Formula & Space group & Theory & Mean Bader basin volume (Fe) [Å³] & Mean Bader basin volume (Se) [Å³] & Mean Bader basin volume (O) [Å³] \\
\hline
FeSe2O5 & C2/c, no. 15 & r²SCAN+U & 9.8 & 14.9 & 14.2 \\